{"formula": "additional germanium atom in an amorphous Si-rich SiN:H matrix with 13 atomic percent hydrogen", "case": "charge 0, mean over cells' lowest sites", "xc": "r2SCAN", "remark": "not checked against measurements; the glass is a bond-switching model", "solution energy relative to bulk Ge [eV]": 1.01, "dissolution energy with respect to a free Ge atom [eV]": -2.87}
{"formula": "RhSi", "sg": "Pnma", "case": "Hf on Rh's site, rich limits set by the pure elements or spontaneous vacancies, ignoring other compounds", "xc": "PBEsol on r2SCAN geometries", "remark": "not checked against measurements; may not be converged with the cell's size", "solution energy of Hf under Rh-rich conditions, relative to bulk Hf [eV]": 1.61, "solution energy of Hf under Si-rich conditions, relative to bulk Hf [eV]": -0.16}
{"formula": "hexagonal VSi2", "sg": "P6222", "case": "P(i), most stable site, P next to 4 Si and 4 V, P taken from PH3 with release of H2", "xc": "PBEsol on rescaled r2SCAN geometries", "remark": "not checked against measurements", "heat of solution without zero-point correction [eV]": 3.81, "heat of solution with the ZPE correction calculated in r2SCAN [eV]": 3.65}
{"formula": "cubic AlRu", "sg": "Pm-3m", "case": "In(Ru)", "xc": "RPBE on r2SCAN geometries", "remark": "not checked against measurements", "solution energy of In relative to bulk In and bulk Ru [eV]": 1.24}
{"formula": "excess Ga atom in non-crystalline Ru46W28N26", "case": "relaxed from the largest voids, mean over sites", "xc": "r2SCAN", "remark": "not checked against measurements; a learned potential made the glass; the glass settled further at some sites; an estimate, as the glass settled further at some sites", "solution energy relative to bulk Ga [eV]": -0.11}
{"formula": "cubic NbC", "sg": "Fm-3m", "case": "Re(i)", "xc": "optB86b-vdW on r2SCAN geometries", "remark": "not checked against measurements", "solution energy of Re relative to bulk Re [eV]": 9.26}
{"formula": "hexagonal NbSi2", "sg": "P6222", "case": "Ir(Si), rich limits set by the pure elements or spontaneous vacancies, ignoring other compounds", "xc": "RPBE on r2SCAN geometries", "remark": "not checked against measurements", "solution energy of Ir under Nb-rich conditions, relative to bulk Ir [eV]": 0.45, "solution energy of Ir under Si-rich conditions, relative to bulk Ir [eV]": 1.24}
{"formula": "one Ti interstitial in FSG (SiOF) with 7% F", "case": "charge +1, Fermi level at mid-gap, mean over cells' lowest sites", "xc": "r2SCAN", "remark": "not checked against measurements; the glass is a bond-switching model", "solution energy relative to bulk Ti [eV]": 1.21, "dissolution energy with respect to a free Ti atom [eV]": -3.43}
{"formula": "amorphous MgAl2O4", "case": "one Kr atom, at one cell's lowest site, centred 1.63 Å from the nearest atom of the undisturbed glass, closest contact Kr to O 2.63 Å", "xc": "r2SCAN on r2SCAN+rVV10 geometries", "remark": "not checked against measurements; a learned potential made the glass; bonds of the glass change", "incorporation energy relative to the isolated gas species (negative if bound) [eV]": 3.10}
{"formula": "orthorhombic ZrSi2", "sg": "Cmcm", "case": "Cu(Zr)", "xc": "r2SCAN", "remark": "not checked against measurements", "solution energy of Cu relative to bulk Cu and bulk Zr [eV]": 3.71}
{"formula": "excess Co atom in non-crystalline In2O3", "case": "charge -1, Fermi level at mid-gap, mean over cells' lowest sites", "xc": "r2SCAN+rVV10 on r2SCAN geometries", "remark": "not checked against measurements; a learned potential made the glass; charge or spin leaves the guest in some cells", "solution energy relative to bulk Co [eV]": 0.55, "dissolution energy with respect to a free Co atom [eV]": -4.34}
{"formula": "cubic Co", "sg": "Fm-3m", "case": "S at a vacancy trap site, ferromagnetic, S next to 12 Co, including the vacancy's formation, S taken from S2 gas", "xc": "r2SCAN on rescaled RPBE geometries", "remark": "not checked against measurements; it has a very soft mode at the vacancy, so its vibrations are rough; this functional tends to overestimate metals' moments", "ZPE-corrected solution energy (ZPE from RPBE) [eV]": 0.56}